Computed values

According to r²SCAN+U, a random alloy of LaV0.75Sc0.25O3 in P21/c has an average magnitude of the local V spin moment (atomic spheres) of 1.49 μB.
According to r²SCAN+U, a randomly substituted solid solution of V1.25Al0.75O3 in C2/c has an average magnitude of the local V spin moment (atomic spheres) of 1.46 μB.
At the r²SCAN+U level, a randomly substituted solid solution of V0.75Mn0.25O2 in Pmma shows an average magnitude of the local Mn spin moment (atomic spheres) of 2.62 μB and an average magnitude of the local V spin moment (atomic spheres) of 0.82 μB.
At the r2SCAN level, a randomly substituted solid solution of Fe0.5Mn0.5Al6 in Cmcm shows an average magnitude of the local Fe spin moment (atomic spheres) of 0.45 μB and an average magnitude of the local Mn spin moment (atomic spheres) of 1.29 μB.
At the r²SCAN+U level, a randomly substituted solid solution of CaCo0.25Mg0.75Si2O6 in C2/c shows an average magnitude of the local Co spin moment (atomic spheres) of 2.63 μB.
At the r²SCAN+U level, a randomly substituted solid solution of Ni0.875Cr0.125O in Fm-3m shows an average magnitude of the local Cr spin moment (atomic spheres) of 3.03 μB and an average magnitude of the local Ni spin moment (atomic spheres) of 1.64 μB.
At the r2SCAN level, a randomly substituted solid solution of Co2Mn0.75Nb0.25Ga in Fm-3m shows an average magnitude of the local Co spin moment (atomic spheres) of 0.87 μB, an average magnitude of the local Mn spin moment (atomic spheres) of 3.12 μB, an average magnitude of the local Nb spin moment (atomic spheres) of 0.24 μB and an average magnitude of the local Ga spin moment (atomic spheres) of 0.06 μB.
According to r2SCAN, a random alloy of Sr0.967Ag0.033O in Fm-3m has an average magnitude of the local Ag spin moment (atomic spheres) of 0.30 μB.
At the r²SCAN+U level, a randomly substituted solid solution of LaV0.5Pd0.5O3 in Pnma shows an average magnitude of the local V spin moment (atomic spheres) of 0.73 μB.
According to r²SCAN+U, a randomly substituted solid solution of Ni2Si0.75Fe0.25O4 in Fd-3m has an average magnitude of the local Ni spin moment (atomic spheres) of 1.61 μB, an average magnitude of the local Fe spin moment (atomic spheres) of 3.71 μB and an average magnitude of the local O spin moment (atomic spheres) of 0.10 μB.
At the r2SCAN level, a randomly substituted solid solution of Cr0.75V0.25B in Cmcm shows an average magnitude of the local Cr spin moment (atomic spheres) of 0.32 μB.
According to r2SCAN, a randomly substituted solid solution of Gd0.625Y0.375TaO4 in C2/c has an average magnitude of the local Gd spin moment (atomic spheres) of 6.87 μB.
At the r²SCAN+U level, a randomly substituted solid solution of Ni0.625Cu0.375O in Fm-3m shows an average magnitude of the local Cu spin moment (atomic spheres) of 0.59 μB and an average magnitude of the local Ni spin moment (atomic spheres) of 1.64 μB.
According to r2SCAN, a randomly substituted solid solution of Cu2Cd0.75Mn0.25SiSe4 in Pmn2_1 has an average magnitude of the local Mn spin moment (atomic spheres) of 4.29 μB.
According to r2SCAN, a randomly substituted solid solution of CuGa0.25Fe0.75S2 in I-42d has an average magnitude of the local Fe spin moment (atomic spheres) of 3.39 μB.
At the r²SCAN+U level, a randomly substituted solid solution of CaV0.5Zr0.5O3 in Pnma shows an average magnitude of the local V spin moment (atomic spheres) of 0.77 μB.